Calculated properties

MACE-MPA-0 (machine-learned potential) run on MgHgMn2Te4 (space group R3m) (remark: not the ground state) finished: C44 = 10.71 GPa, Voigt-Reuss-Hill Poisson ratio ν_VRH = 0.348, longitudinal sound velocity vl (polycrystalline) = 3.360 km/s, polycrystalline transverse sound velocity = 1.621 km/s, θD from the mean sound velocity = 166.8 K
vdW-DF-cx run on Sn3Si2GeN8 (space group Cm) finished: hole effective mass mh* harmonically averaged over directions = 0.698 mₑ
PET-OMAD-S (machine-learned potential) run on Cu3Bi3Te5Se (space group Cm) finished: wavenumber of the lowest-lying optical phonon at the Brillouin zone centre (negative if imaginary) = 28.57 cm-1
r2SCAN+rVV10 run on C2Cl2FNS (space group P212121) finished: conduction-band effective mass = 2.46 mₑ